According to r²SCAN+D3(BJ), K2AgAuTe2 (C2/m) has a formation energy of -0.69 eV/atom.
According to PET-MAD-S 1.6+D3(BJ) (machine-learned potential), FrCu3S2 (P-3m1) (remark: doubtful: it relaxed to a cell whose proportions differ from the given one's by over 8%) has a formation energy of -0.55 eV/atom.
According to PET-OMAD-S (machine-learned potential), AuLiS (Cmcm) has a formation energy of -0.65 eV/atom.
At the SevenNet-0 (machine-learned potential) level, Cs2MnFeC6N6 (Fm-3m) shows a formation energy of -0.25 eV/atom.
At the rMS-RPBEl level, In5Al3As5Sb3 (R3m) (remark: doubtful: it includes the strain energy of another functional's geometry) shows a formation energy of -0.21 eV/atom.
At the DFT (LDA) level, C2H4FNO (P-1) (remark: doubtful: it includes the strain energy of another functional's geometry) shows a formation energy of -0.79 eV/atom.
According to DFT (LDA), VPd5As (P4/mmm) has a formation energy of -0.30 eV/atom.
At the DFT-r2SCAN level, GeSi4C (Imm2) shows a formation energy of 0.17 eV/atom.